Simulation summary

We ran DFT (PBEsol) on Cu$_4$Si$_2$S$_4$TeSe (Cm) (remark: doubtful) and found that its mean electronic relative permittivity is 10.54 and its long-wavelength refractive index (mean over directions) is 3.246.